DFT results

DFT (r2SCAN) predicts that the (10$\bar{1}$1) facet of GdFe$_{4}$B [#191] (terminated by a half layer of Gd over Fe) has a vertical relaxation of surface gadolinium (negative towards the centre of the slab) of -0.01 Å. DFT (r2SCAN) predicts that the (11$\bar{2}$2) facet of SrRuTaO$_{6}$ [#149] (terminated by O over SrRuTaO$_{4}$) has a vertical relaxation of surface oxygen (negative towards the centre of the slab) of 0.33 Å.